Experimentally, Cu2O (Pn-3m) has an electron mass of 1 m_e.
Task: estimate the DFT-LDA result for Cu2O (space group Pn-3m).
Answer: effective mass of electrons 0.95 mₑ

Task: estimate the PW91 result for Ba2YNbO6 (space group Fm-3m) (remark: doubtful).
Answer: effective mass of electrons 0.68 mₑ

Q: What does DFT (r2SCAN) give for zinc-blende AlP (under uniaxial strain of +3.6% in the [110] direction, other dimensions fixed) (remark: doubtful: the result may have an error that comes from the set-up or the analysis)?
A: The effective mass of electrons is 0.34 mₑ.

Task: estimate the DFT (PBE) result for Ta2O5 (space group Pmmn, #59) (-3% [001] uniaxial strain).
Answer: effective mass of electrons 0.38 mₑ

Task: estimate the DFT (PBE) result for CaSO4 (space group F-43m, #216).
Answer: effective mass of electrons 0.70 mₑ

Q: What does DFT (PBEsol) give for Ti2SrBaO6 (space group I4mm, #107)?
A: The effective mass of electrons is 0.57 mₑ.

Task: estimate the DFT (PBE) result for WLaSrTlO6 (space group F-43m, #216) (using the KSrLaWO6 cell parameters).
Answer: effective mass of electrons 0.65 mₑ

Task: estimate the DFT-LDA result for ordered Ge1.5Si1.5N4 (space group Cc, #9) (biaxially strained by -1.2% in the (001) plane).
Answer: effective mass of electrons 0.47 mₑ

Task: estimate the DFT (r2SCAN) result for CaSrHf2O6 (space group Pmm2).
Answer: effective mass of electrons 0.64 mₑ

Q: What does DFT (PBEsol) give for VNbO5 (space group Cm, #8) (biaxially strained by -2.4% in the (001) plane)?
A: The effective mass of electrons is 1.48 mₑ.

Q: What does DFT (PBE) give for CdPbS2 (space group P3m1, #156) (under 4 GPa)?
A: The effective mass of electrons is 0.39 mₑ.

Task: estimate the optB88-vdW result for an atomically thin sheet of ordered W0.5Mo0.5Te2.
Answer: effective mass of electrons 0.44 mₑ

Q: What does GLLB-SC give for BeK4PAs (space group R3m, #160) (shear strain of +3.38% between the [1-100] and [0001] directions)?
A: The effective mass of electrons is 0.36 mₑ.

Q: What does DFT (PBE) give for VTaO4 (space group P21)?
A: The effective mass of electrons is 2.13 mₑ.

Q: What does PBEsol+D3 give for Pb2CsI5 (space group I4/mcm, #140) (remark: doubtful)?
A: The effective mass of electrons is 0.36 mₑ.

Task: estimate the GLLB-SC result for Sr2OCl2 (space group Cmmm, #65) (under 1.5 GPa).
Answer: effective mass of electrons 0.60 mₑ

Q: What does DFT (PBEsol) give for ordered Si0.5Ge0.5 (space group R3m, #160)?
A: The effective mass of electrons is 0.27 mₑ.

Task: estimate the DFT (r2SCAN) result for an atomically thin sheet of GaTe (under an in-plane biaxial strain of -0.75%).
Answer: effective mass of electrons 0.27 mₑ

Task: estimate the WC result for AlCsS2 (space group Fd-3m, #227).
Answer: effective mass of electrons 0.32 mₑ

Task: estimate the DFT (r2SCAN) result for Tl2Cs2Br3Cl3 (space group Fmm2, #42) (-1.6% [010] uniaxial strain).
Answer: effective mass of electrons 0.27 mₑ

Q: What does WC give for ScSbO4 (space group Cmmm, #65) (shear strain of +5.4% between the [001] and [010] directions)?
A: The effective mass of electrons is 0.33 mₑ.

Q: What does DFT (r2SCAN) give for AlBiO3 (space group I4/mcm, #140)?
A: The effective mass of electrons is 0.24 mₑ.

Task: estimate the PBE+D3(BJ) result for ZnSO4 (space group F-43m, #216).
Answer: effective mass of electrons 0.48 mₑ

Task: estimate the DFT (PBEsol) result for Sc2O2S (space group P6_3/mmc, #194) (+1.5% [1-100] uniaxial strain).
Answer: effective mass of electrons 0.79 mₑ